crystal	space group	system	theory	remark	formation energy [eV per atom]
PbSi5Ge3C3	Cm	-	DFT (r2SCAN)	-	0.36
TaNbAl6	C2/m	-	DFT-PBEsol	-	-0.37
Sn4Si3Ge5	Cm	-	PBE+D3(BJ)	-	0.10
Na2LiCu3Cl6	P31m	-	PET-OMat-S+D3(BJ) (machine-learned potential)	-	-1.22
HfZrN2	Pmmn	-	PET-OMAD-S (machine-learned potential)	-	-1.93
rock-salt SrTe	-	-	PW91	doubtful: it includes the strain energy of another functional's geometry	-1.77
ZrSn3Se7S	Cm	-	PET-MAD-S 1.6+D3(BJ) (machine-learned potential)	-	-0.72
full-Heusler LiPd2Ge	-	-	r²SCAN+rVV10	doubtful: it includes the strain energy of another functional's geometry	-0.59
Sn3PtS8	R-3m	-	DFT (r2SCAN)	doubtful: it includes the strain energy of another functional's geometry	-0.51
Al2GaP2As	Imm2	-	DFT-PBE	-	-0.52
CdZn3O4	Amm2	-	DFT-PBEsol	-	-1.30
InGaAl2O6	Cm	-	r²SCAN+D4	doubtful: it includes the strain energy of another functional's geometry	-2.60
CoCuAl2	P4/mmm	-	rev-vdW-DF2	doubtful: it includes the strain energy of another functional's geometry	-0.42
CdZnAl2Ga2O8	Imm2	-	LAK	doubtful: it includes the strain energy of another functional's geometry	-2.43
Sn4TeS5Se2	-	2D sheet	DFT-PBE	doubtful: it includes the strain energy of another functional's geometry	-0.23
CuPt-ordered GaAlAs2	R3m	-	rSCAN	doubtful: it includes the strain energy of another functional's geometry	-0.55